ωB97M-V//ωB97X-D3(BJ) run on gaseous NbCl3(NEtMe), name: trichloro(ethylmethylamido)niobium (remark: not checked against measurements) finished: first adiabatic ionization energy = 7.05 eV
B2GP-PLYP-D3(BJ)//ωB97X-D3(BJ) run on gaseous AsMe2(NiPr2), name: (diisopropylamino)dimethylarsine (remark: not checked against measurements; the ion is at best metastable) finished: first adiabatic ionization energy = 7.06 eV
ωB97M-V//ωB97X-D3(BJ) run on gaseous Ti(SiMe3)(OMe)2, name: dimethoxo(trimethylsilyl)titanium (remark: not checked against measurements) finished: IP_ad (cation rearranges during geometry optimization) = 5.97 eV
CCSD(T)//ωB97X-D3(BJ) run on gaseous Mo(CO)(PMe3), name: carbonyl(trimethylphosphine)molybdenum (remark: not checked against measurements; a large triples correction) finished: first adiabatic ionization energy = 5.53 eV